Computed values

## MnBrCl (P2/m)
r2SCAN+rVV10 results
exfoliation energy per unit area without the van der Waals term: 1.9 meV/Å^2